First-principles data

## TaWSe4 in Pmma, neutral W vacancy, 24-atom cell, from the pure elements
r2SCAN+rVV10 results
E_form: 3.46 eV

## Ga3AlP4 in I212121, neutral P vacancy (next to 4 Ga), 32-atom cell, from the pure elements
r2SCAN+D3(BJ) results
remark: doubtful: it includes the strain energy of another functional's geometry
E_form: 4.00 eV